Calculated properties

## alpha-Al2O3 (R-3c, rhombohedral)
HSE06, on the structure from r2SCAN results
high-frequency dielectric constant (HSE06): 3.05
measured: electronic permittivity = 3.1 (single crystal, 300 K)

## K2HfAs2O6 (R-3m, rhombohedral)
HSE06, on the structure from r2SCANh results
high-frequency dielectric constant (HSE06): 3.27

## Rb6W2MoO12 (C2/m, monoclinic)
HSE06, on the structure from r2SCAN results
high-frequency dielectric constant (HSE06): 2.51

## InSn2Cl5 (P21/c)
HSE06, on the structure from r2SCAN+rVV10 results
high-frequency dielectric constant (HSE06): 4.74

## NaZnZr2F11 (C2/m, monoclinic)
HSE06, on the structure from r2SCAN results
high-frequency dielectric constant (HSE06): 2.13

## K2Zn(CO3)2 (R-3m, rhombohedral)
HSE06, on the structure from r2SCAN results
high-frequency dielectric constant (HSE06): 2.61

## NaSbBr2F2 (C2/c, monoclinic)
HSE06, on the structure from r2SCAN results
high-frequency dielectric constant (HSE06): 3.48

## LiTlMoO4 (R3)
HSE06, on the structure from r2SCAN results
high-frequency dielectric constant (HSE06): 3.13

## NaLi3(BF4)4 (P2/m, monoclinic)
HSE06, on the structure from r2SCAN results
high-frequency dielectric constant (HSE06): 1.77

## LiBeF3 (P-421c)
HSE06, on the structure from r2SCAN+rVV10 results
high-frequency dielectric constant (HSE06): 1.58

## NbP5O15 (P1)
HSE06, on the structure from r2SCAN results
high-frequency dielectric constant (HSE06): 2.68

## Li3LuAs2 (P-3m1, trigonal)
HSE06, on the structure from r2SCAN results
high-frequency dielectric constant (HSE06): 10.23

## Mg(ClO2)2 (P-1, triclinic)
HSE06, on the structure from r2SCAN+rVV10 results
high-frequency dielectric constant (HSE06): 2.78

## Ca(ClO2)2 (C2/m, monoclinic)
HSE06, on the structure from r2SCAN+rVV10 results
high-frequency dielectric constant (HSE06): 3.02

## rhombohedral KNbO3
HSE06, on the structure from r2SCAN results
high-frequency dielectric constant (HSE06): 4.52
measured: KNbO3 (Amm2): electronic permittivity = 4.69

## cubic CsTaO3
HSE06, on the structure from r2SCAN results
high-frequency dielectric constant (HSE06): 5.23